First-principles data

Formula, Space group, System, Theory, Remark, Result
hexagonal FeNb₄S₈, P6₃/mmc, (0001) face, r²SCAN, "on (0001), next to Fe", CO₂ dissociation barrier starting from the gas-phase molecule at the r2SCAN level 1.089 eV; CO₂ dissociation barrier relative to the adsorbed molecule at the r2SCAN level 1.62 eV; E_TS for CO₂ dissociation in r2SCAN 1.09 eV; dissociative chemisorption energy of CO₂ with fragments on neighbouring sites at the r²SCAN level 0.80 eV
C36 Laves phase MgNi₂, -, (101̄0) face, r²SCAN, on (10−10), CO₂ dissociation barrier starting from the gas-phase molecule at the r2SCAN level 0.00 eV
tetragonal PrIn₂Sn, P4/mmm, (1 1 1) face, r²SCAN, "on (111), C next to In, O to In and Pr", CO₂ dissociation barrier starting from the gas-phase molecule at the r2SCAN level 0.684 eV; CO₂ dissociation barrier relative to the adsorbed molecule at the r2SCAN level 1.00 eV; E_TS for CO₂ dissociation in r2SCAN 0.68 eV
tetrataenite (FeNi), -, (1 0 1) face, r²SCAN, "on (101), nearest to Fe", CO₂ dissociation barrier starting from the gas-phase molecule at the r2SCAN level 0.074 eV